Calculated properties

formula	symmetry	case	method	result
rock-salt SrS	-	uniaxially strained by +1.6% along [111]	PET-OMAD-S (machine-learned potential)	energy relative to the unstrained cell 1.286 meV/atom; uniaxial stress, positive in tension 1.006 GPa
ZrFeRhGa	No. 216	(001) biaxial strain, ε = -0.75%	MS-PBEl	energy relative to the unstrained cell 1.769 meV/atom; mean in-plane stress, positive in tension -2.533 GPa
MgHgSn2P4	No. 82	uniaxially strained by -0.8% along [001]	MACE-MPA-0 (machine-learned potential)	energy relative to the unstrained cell 0.193 meV/atom; uniaxial stress, positive in tension -0.307 GPa
GaAl3As2Sb2	No. 156	sheared by +3.38% between the [0001] and [11-20] axes	PET-OMat-S (machine-learned potential)	energy relative to the unstrained cell 2.512 meV/atom; shear stress 0.887 GPa
zinc-blende ZnSe	F-43m	+5.4% shear strain between [110] and [001]	PBEsol	energy relative to the unstrained cell 8.079 meV/atom; shear stress 2.139 GPa
CaZrGeO5	No. 15	+1.6% (001) biaxial strain, out-of-plane dimension fixed	rigid-ion Morse (force field)	energy relative to the unstrained cell 6.231 meV/atom; mean in-plane stress, positive in tension 4.379 GPa
Cs4Ca2Te3S	No. 8	sheared by +1.5% between the [001] and [010] axes	LDA	energy relative to the unstrained cell -0.032 meV/atom; shear stress 0.021 GPa
GaBNP	No. 26	uniaxially strained by -1.2% along [100]	r2SCAN	energy relative to the unstrained cell 1.746 meV/atom; uniaxial stress, positive in tension -3.790 GPa
L12 TiPt3	Pm-3m	+2% uniaxial strain along [111], other dimensions held	PET-OMat-S (machine-learned potential)	energy relative to the unstrained cell 7.290 meV/atom; uniaxial stress, positive in tension 7.360 GPa
HgTe	No. 154	+2% (11-20) biaxial strain, out-of-plane dimension fixed	PBEsol	energy relative to the unstrained cell 5.322 meV/atom; mean in-plane stress, positive in tension 1.338 GPa
thortveitite-type In2Ge2O7	No. 12	+1.5% (001) biaxial strain, out-of-plane dimension fixed	PET-OMAD-S (machine-learned potential)	energy relative to the unstrained cell 5.472 meV/atom; mean in-plane stress, positive in tension 4.332 GPa
HfRuI6	P-31m	+1.5% biaxial strain in the (0001) plane	PET-MAD-S 1.6+D3(BJ) (machine-learned potential)	energy relative to the unstrained cell 1.488 meV/atom; mean in-plane stress, positive in tension 0.430 GPa
Cs2Cd2SSe2	No. 12	(100) biaxial strain, ε = +2%	SevenNet-0+D3(BJ) (machine-learned potential)	energy relative to the unstrained cell 2.729 meV/atom; mean in-plane stress, positive in tension 0.631 GPa
In4NPAs2	No. 160	uniaxially strained by -2% along [1-100]	HSE06	energy relative to the unstrained cell 2.229 meV/atom; uniaxial stress, positive in tension -1.532 GPa
ScGaAl2N4	No. 25	+2% (001) biaxial strain, out-of-plane dimension fixed	mBEEF	energy relative to the unstrained cell 10.27 meV/atom; mean in-plane stress, positive in tension 7.612 GPa
AlSiS	R-3m	+1.5% biaxial strain in the (0001) plane	r2SCAN+D3(BJ)	energy relative to the unstrained cell 4.754 meV/atom; mean in-plane stress, positive in tension 2.365 GPa